Formula, Case, Method, Remark, "EFS − E(DB⁰) − E(HCl, gas) [eV]"
a Ga dangling bond (backed by three N) near the interface of SiO2 on the polar faces of GaN, "0.7 Å into the GaN from interface 1, the Ga face, (0001), of GaN against SiO2, total charge 0, reaction: Ga• + HCl → Ga-Cl + H", r2SCAN+rVV10, "one path at one site in one model; the released atom ends up bonded, not free; an end point may not be fully relaxed; not checked against measurements", 0.64